Calculated properties

Ca5MgTe4S2 in C2/m
functional: DFT (LDA)
remark: doubtful: it includes the strain energy of another functional's geometry
ΔEf: -1.69 eV per atom

CsRb3Na2As2 in P3m1
functional: MACE-MPA-0 (machine-learned potential)
ΔEf: -0.32 eV per atom

Ba5Se3STe in Cm
functional: PET-OMAD-S (machine-learned potential)
ΔEf: -1.97 eV per atom

Ta5S8 in C2/m
functional: DFT (r2SCAN)
ΔEf: -1.14 eV per atom

Cs2HfBr4ClI in I4mm
functional: DFT (PBEsol)
ΔEf: -1.81 eV per atom

Sc6Te3S2 in C2
functional: DFT (r2SCAN)
ΔEf: -1.41 eV per atom

NbMo2Se6 in Cm
functional: optB88-vdW
remark: doubtful: it includes the strain energy of another functional's geometry
ΔEf: -0.72 eV per atom

Au4Cu2Zn3 in C2/m
functional: DFT (r2SCAN)
ΔEf: -0.15 eV per atom

Sc5RuAu4 in P4/mmm
functional: PET-MAD-S 1.6 (machine-learned potential)
ΔEf: -0.84 eV per atom

YAuAgIn in F-43m
functional: PET-OMAD-S (machine-learned potential)
ΔEf: -0.58 eV per atom

Cd4ZnSe2Te3 in Imm2
functional: r2SCAN+SOC
remark: doubtful: it includes the strain energy of another functional's geometry
ΔEf: -0.63 eV per atom

Al3B5N5P3 in Cm
functional: r2SCAN+D3(BJ)
ΔEf: -0.67 eV per atom